silver nickel oxide AgNiO4 (Amm2, No. 38) by PBEsol -> density of states within about 0.2 eV of the Fermi level 0.497 states/eV per atom
WC-type niobium nitride (P-6m2, No. 187), on the lattice of WN by r2SCAN -> density of states within about 0.2 eV of the Fermi level 0.076 states/eV per atom
In2GaP2Bi (P3m1), -1.5% biaxial strain in the (0001) plane by MS2 -> density of states within about 0.2 eV of the Fermi level 0.030 states/eV per atom
PdPtSbAs (P3m1) by PBE -> density of states within about 0.2 eV of the Fermi level 0.573 states/eV per atom, mean Fermi velocity 5.944 10⁵ m/s
CoGe3Ni2Si3 (I-4m2, No. 119) by PBEsol -> density of states within about 0.2 eV of the Fermi level 0.236 states/eV per atom
tantalum niobium phosphide Ta2NbP3 (P-62m, No. 189) by RPBE -> density of states within about 0.2 eV of the Fermi level 0.356 states/eV per atom
zirconium niobium carbide ZrNbC2 (R-3m, No. 166) by PBE -> density of states within about 0.2 eV of the Fermi level 0.322 states/eV per atom, mean Fermi velocity 6.244 10⁵ m/s
scandium antimonide (ScSb) (Fm-3m, No. 225), on the lattice of ScAs by r2SCAN -> density of states within about 0.2 eV of the Fermi level 0.148 states/eV per atom
MgAl2CGe (P3m1, No. 156), +1.2% uniaxial strain along [0001] by SCAN -> density of states within about 0.2 eV of the Fermi level 0.147 states/eV per atom
mercury platinum arsenide HgPtAs (P4/nmm, No. 129), at 1.5 GPa by PBE+SOC (remark: doubtful) -> density of states within about 0.2 eV of the Fermi level 0.484 states/eV per atom
titanium digermanide (TiGe2) (I4/mmm, No. 139) by PBE -> density of states within about 0.2 eV of the Fermi level 0.916 states/eV per atom, mean Fermi velocity 4.241 10⁵ m/s, energy relative to the Fddd structure 166.0 meV/atom
gamma-TiAl (P4/mmm), at 6 GPa by vdW-DF-cx -> density of states within about 0.2 eV of the Fermi level 0.874 states/eV per atom, mean Fermi velocity 3.787 10⁵ m/s, Drude plasma energy (mean over directions) 5.076 eV, Drude plasma energy (in the basal plane) 5.249 eV, Drude plasma energy (along c) 4.711 eV, resistivity times mean free path, ρλ (mean over directions) 8.414 10⁻¹⁶ Ω m²
barium aluminum tantalum selenide Ba2AlTaSe6 (P4/mmm, No. 123), at 3 GPa by r2SCAN -> density of states within about 0.2 eV of the Fermi level 0.167 states/eV per atom
GaNbCGe (R3m, No. 160) by revTPSS -> density of states within about 0.2 eV of the Fermi level 0.415 states/eV per atom, mean Fermi velocity 6.263 10⁵ m/s
TaBaSe2 (P-6m2) by PBE -> density of states within about 0.2 eV of the Fermi level 0.475 states/eV per atom, mean Fermi velocity 4.897 10⁵ m/s
LuHg (Pm-3m), on the lattice of LuAu by PBE -> density of states within about 0.2 eV of the Fermi level 0.697 states/eV per atom, mean Fermi velocity 5.112 10⁵ m/s, shear modulus (Hill average) 38.39 GPa, Young's modulus (Hill average) 103.4 GPa, elastic constant C11 140.7 GPa, elastic constant C12 98.99 GPa